Compound & System & Functional & Remark & Result \\
\hline
Ga-Zn-O in the amorphous phase (Ga:Zn at. ratio 1:5) & Zn atom (neighbours O at 1.93, 1.96 and 1.98 Å; H at 1.76 Å; nearest metal Ga at 2.97 Å; 1.76 Å from the defect) at an O vacancy holding one H (charge 0; as H on metal; the missing O was bonded to 2 Ga and 1 Zn; nearest metals Ga at 1.8 Å, Ga at 1.8 Å, Zn at 1.9 Å, Zn at 3.3 Å and Zn at 3.4 Å) & r²SCAN & a learned potential made the glass; it may ionize in a larger cell; this form is never the stable one in HSE06 & s-orbital spin population in the atom's PAW sphere -0.002 electrons; p-orbital spin population in the atom's PAW sphere 0.001 electrons; d contribution to the atomic spin moment inside the PAW sphere 0.009 electrons \\
bare TiN(100) & etch step *NH2 + *NH → *N + NH3(g) (NH3 forming from NH2 and a neighbouring NH; once the site has reacted with 3 HF), 1.16 nm² cell & r2SCAN+rVV10 & not checked against measurements; a better way to the gas may need less; the reference surface relaxed to a lower form & desorption energy of the gaseous reaction product 1.62 eV \\